monoclinic HfO2(-111), initially bare, with O replaced by 2 Cl at 0.8 per nm², recoil ejection of HfCl from the surface, kick along the outward normal to the entire HfCl group with the ligands it shares with neighbours, 6 Hf–O and 1 Cl–Hf surface bonds, Hf 2.45 Å beneath the top atom, cell area 1.31 nm², 0 K; r²SCAN molecular dynamics (remark: not checked against measurements); estimated final outward KE of escaped HfClO2 following a recoil of 30.68 eV 11.46 eV